{"compound": "CaCuAs", "space_group": "P63/mmc, #194", "system": "substitutional Ge impurity at the As site, 1 in every 8 substituted", "method": "r2SCAN", "remark": "doubtful", "substitution energy [eV]": 1.20}
{"compound": "Ga2GeO5", "space_group": "Pnnm, #58", "system": "substitutional vanadium impurity at the Ge site, 1 in every 4 substituted", "method": "r2SCAN", "lattice constant a [Å]": 8.086, "lattice constant b [Å]": 8.350, "lattice constant c [Å]": 5.858, "mean distance from the doped site to its 4 nearest neighbours [Å]": 1.798, "change in volume per atom [%]": 0.612}